First-principles data

crystal; symmetry; theory; result
SrV2F12; No. 115; r²SCAN and r²SCAN+rVV10; "refractive index n⊥ for polarisation normal to c 1.527; refractive index for light polarized along the c axis 1.514"
ordered Hg0.5Zn0.5S; No. 8; r²SCAN; "RI for light linearly polarised in the direction θ = 75° (from z), φ = 0° (from x) 2.640; index of refraction for b-polarized light 2.654; RI for light linearly polarised in the direction θ = 15° (from z), φ = 180° (from x) 2.694"
Mg2GeSiN4; No. 31; r²SCAN; "refractive index na (E ∥ a) 2.143; index of refraction for b-polarized light 2.041; refractive index for light polarized along the c axis 2.109"
Y2TeO6; No. 19; r²SCAN; "refractive index na (E ∥ a) 1.936; index of refraction for b-polarized light 1.923; refractive index for light polarized along the c axis 1.936"
BaAu2SiSeS3; No. 1; r²SCAN; "RI for light linearly polarised in the direction θ = 67° (from z), φ = −91° (from x) 2.380; RI for light linearly polarised in the direction θ = 24° (from z), φ = 103° (from x) 2.446; RI for light linearly polarised in the direction θ = 85° (from z), φ = 1° (from x) 2.612"
ordered Cd0.2Zn0.8S; No. 156; r²SCAN; "refractive index n⊥ for polarisation normal to c 2.315; refractive index for light polarized along the c axis 2.359"
Ba4In6O13; No. 45; r²SCAN; "refractive index na (E ∥ a) 2.064; index of refraction for b-polarized light 2.117; refractive index for light polarized along the c axis 2.065"
BiMg2InO6; No. 146; r²SCAN; "refractive index n⊥ for polarisation normal to c 2.135; refractive index for light polarized along the c axis 2.118"
La4Ga6O15; No. 46; r²SCAN; "refractive index na (E ∥ a) 1.942; index of refraction for b-polarized light 1.961; refractive index for light polarized along the c axis 1.981"
CdAlAsSe; R3m; r²SCAN and r²SCAN+rVV10; "refractive index n⊥ for polarisation normal to c 2.699; refractive index for light polarized along the c axis 2.774"
C2H6KN4O4P; No. 43; r²SCAN; "refractive index na (E ∥ a) 1.591; index of refraction for b-polarized light 1.665; refractive index for light polarized along the c axis 1.536"
BaAu2F8; I-4; r²SCAN; "refractive index n⊥ for polarisation normal to c 1.642; refractive index for light polarized along the c axis 1.542"
InO(OH); No. 31; r²SCAN; "refractive index na (E ∥ a) 1.969; index of refraction for b-polarized light 1.952; refractive index for light polarized along the c axis 1.965"
CaTi2SnO6; No. 38; r²SCAN; "refractive index na (E ∥ a) 2.263; index of refraction for b-polarized light 2.283; refractive index for light polarized along the c axis 2.207"
Sr2GeO4; No. 33; r²SCAN; "refractive index na (E ∥ a) 1.807; index of refraction for b-polarized light 1.793; refractive index for light polarized along the c axis 1.789"
SrTaO2N; No. 46; r²SCAN; "refractive index na (E ∥ a) 2.934; index of refraction for b-polarized light 2.533; refractive index for light polarized along the c axis 2.303"